DFT results

cubic Laves phase SrPd2(100) slab, top layer half a plane of Sr, then 2 Pd by r²SCAN -> surface energy 1.06 J/m²
BaSi6N8(110) slab [Imm2], top layer half a plane of Ba, then N by r²SCAN -> surface energy 1.95 J/m²
Co5Ni2(100) slab [C2/m], top layer half a plane of Co, then Ni, Co and Co by r²SCAN -> surface energy 2.77 J/m²
AgGaO2 [Pna21], (010) surface, ending in O over AgGa by r²SCAN -> surface energy 1.21 J/m²
euclase (BeAlSiO4(OH)), (010) slab, top layer BeOH, then O by r²SCAN -> surface energy 0.72 J/m²
Ba3Sn2O7(010) slab [Cmmm], top layer O, then Ba by r²SCAN+rVV10 -> surface energy 0.24 J/m²
Hf2RhAl3(01-12) slab [R-3m], top layer half a plane of Al, then Hf by r²SCAN -> surface energy 2.19 J/m²
B19 MoRh(001) slab [Pmma], top layer Rh, then Mo by r²SCAN -> surface energy 2.33 J/m²
Ba2VN3(001) slab [Cmce], top layer N, then Ba by r²SCAN -> surface energy 0.79 J/m²
LaI3 [Cmcm], (001) surface, ending in I over LaI by r²SCAN+rVV10 -> surface energy 0.21 J/m²
groatite (NaCaMn2(HPO4)2(PO4)), (110) slab, top layer O, then O and MnH2O by r²SCAN+U -> surface energy 0.64 J/m²
ZrSe3(001) slab [P2_1/m], top layer 2 Se, then Zr by r²SCAN+rVV10 -> surface energy 0.17 J/m²
Lu2Cr2C3(001) slab [C2/m], top layer Lu, then C by r²SCAN -> surface energy 1.77 J/m²
BiMg2VO6(110) slab [Cmcm], top layer MgO, then 2 O by r²SCAN -> surface energy 0.92 J/m²
RuO2(110) slab [P4_2/mnm], top layer O, then Ru2O2 by r²SCAN -> surface energy 1.25 J/m²
BaAu2(0001) slab [P6/mmm], top layer half a plane of Ba, then 2 Au by r²SCAN -> surface energy 0.76 J/m²